Compound	Case	Method	Remark	Ga-O bond length (min) [Å]	Length of the longest gallium–oxygen bond [Å]
clean (010) surface of β-Ga2O3	surface Ga atom (bonded to 4 O; 0.7 Å below the adsorbate-free surface's top heavy atom) beside reacted H2S (split into SH (on Ga) and H (on O)), surface concentration Γ = 0.73 nm⁻²	r2SCAN+rVV10	the surface is metastable, as it has a lower form; other products may be lower	1.80	2.12